Simulation summary

RPBE//rev-vdW-DF2 gives N2O(ads) → NO(ads) + N(ads) on Ru(0001) with 0.6 nm⁻² of preadsorbed para-cymene (1.59 nm² cell, cymene: p-cymene) (remark: the clean surface's value is doubtful; the clean surface's cell may differ in width) a change in transition-state energy from the clean surface, with both energies relative to the gas of -0.03 eV.
ωB97M-V/SMD//B3LYP-D4 with no outer waters gives the aqueous conversion of [Co(H3SiO4)2(H2O)4]⁺ (octahedral, singlet, ligand bound by 2 O, protonated at O ×6) to [Co(H3SiO4)2(H2O)4]⁺ (octahedral, quintet, ligand bound by 2 O, protonated at O ×6) (ligand, in any protonation state: silicate) (remark: not checked against measurements) a standard Gibbs free energy change at 25 °C of 7.3 kJ/mol.
HISS predicts that a nearest-neighbor In_Zn–V_O pair in wurtzite zinc oxide (net spin moment: 0 μB for charge +3, 1 μB for charge +2, metastable defect configuration for charge +3) (remark: one charge is never the lowest (negative U); the pair isn't bound at some charges; one vibration describes it poorly; from an extrapolated curve; such barriers missed their lab check, and real ones can be far lower) has a classical electron capture barrier at charge +3 from the configuration coordinate diagram of 0.18 eV.
HSE06 on r2SCAN+rVV10 geometries gives aluminum- and molybdenum-codoped Hf0.5Zr0.5O2, space group Pbcn (No. 60), cation-site fractions 12.5% Al and 6.25% Mo (stress-free, Hf13Zr13Al4Mo2O64 SQS supercell, one configuration) (remark: not checked against measurements) a ΔE vs. Pca2_1 of -39.8 meV per formula unit.